| formula | space group | system | functional | remark | result |
|---|---|---|---|---|---|
| ordered In₀.₆₂₅Al₀.₃₇₅P₀.₈₇₅As₀.₁₂₅ | Cm | - | GGA-PBEsol | - | distance from indium to the closest atom in its first coordination shell 2.527 Å; maximum distance from In to its first-shell neighbors 2.599 Å |
| CoNiGeSi | Pmn21 | - | r2SCAN meta-GGA | - | DOS within ~0.2 eV of E_F 0.315 states/eV per atom |
| ordered Hf₀.₅Zr₀.₅SiO₄ | I4̄m2 | +1.5% biaxial strain in the (001) plane | SevenNet-l3i5 (machine-learned potential) | - | energy difference ΔE with respect to the unstrained lattice 5.215 meV/atom; direction-averaged in-plane stress σ_ip (positive for tension) 4.830 GPa |
| fluorite ZrO₂ | - | - | r2SCAN meta-GGA | - | electron effective mass m* 0.85 m₀ |
| SnWO₅ | I4mm | - | GGA-PBEsol | doubtful | electron effective mass m* 1.08 m₀ |
| SnPt₂ReS₈ | Cm | - | HSE06 hybrid DFT | - | maximum atom-resolved spin moment 1.843 Bohr magnetons |
| SnZnO₂ | P4mm | - | PBE+D3(BJ) | - | volume per atom 17 Å³/atom |
| AgCd | Pm-3m | - | MS2 | - | DOS within ~0.2 eV of E_F 0.246 states/eV per atom; ⟨v_F⟩ 15.50 10⁵ m/s |